Computed values

Compound & Space group & Theory & Reflectance at 450 nm [%] & Reflectance at 550 nm [%] & Reflectance at 633 nm [%] & Reflectance at 650 nm [%] \\
\hline
CaIr2GaAs & #129 & DFT (r2SCAN) & 50 & 46 & 51 & 52 \\
Ca4AuIn & #15 & DFT (r2SCAN) & 58 & 66 & 69 & 69 \\
Pu2AsS & #166 & DFT (r2SCAN) & 31 & 37 & 35 & 37 \\
BaSc2Sb2O & #123 & r2SCAN+rVV10 & 37 & 35 & 32 & 32 \\
HfPdAgIn & #216 & DFT (r2SCAN) & 37 & 39 & 52 & 54 \\
BaPd5Sb2 & #71 & DFT (r2SCAN) & 45 & 48 & 51 & 51 \\
PrRu2P2 & #139 & DFT (r2SCAN) & 43 & 43 & 42 & 42 \\
Pd5GeAs & P4/mmm & DFT (r2SCAN) & 55 & 63 & 67 & 65 \\